DFT-r2SCAN run on amorphous InGaZnO4 (cooled at 3 K/ps), In atom (bonded to 5 O; 2.82 Å from the defect) at an O vacancy (charge +2; the missing O was bonded to 2 In, 1 Ga and 1 Zn; nearest metals In at 2.0 Å, Zn at 2.1 Å, Ga at 2.3 Å, In at 2.8 Å and In at 2.8 Å) (remark: not checked against measurements; a learned potential made the glass; includes a lasting rearrangement of the glass; without the cell's charged background, about 0.2 eV higher per unit of positive charge; with the core hole its sign may differ) finished: initial-state In 1s core-level shift (CLS) from the mean In binding energy in the defect-free film = 0.04 eV, initial-state In 1s core-level shift (CLS) from the same atom's binding energy in the pristine structure = 0.07 eV
DFT-r2SCAN run on In₂O₃ in the amorphous state, In atom (bonded to 4 O; 3.03 Å from the defect) at interstitial H (charge -1; as H on metal; nearest metals In at 1.7 Å, In at 2.0 Å, In at 3.0 Å, In at 3.1 Å and In at 3.1 Å) (remark: not checked against measurements; a learned potential made the glass; usually not the lowest form at this charge; includes a lasting rearrangement of the glass; without the cell's charged background, about 0.2 eV higher per unit of positive charge; with the core hole its sign may differ) finished: initial-state In 1s core-level shift (CLS) from the mean In binding energy in the defect-free film = 0.28 eV, initial-state In 1s core-level shift (CLS) from the same atom's binding energy in the pristine structure = -0.05 eV